First-principles data

A two-dimensional crystal of tetragonal barium tin tetrafluoride (2L) was studied in RPBE+D3, where its ionization energy equals 5.46 eV.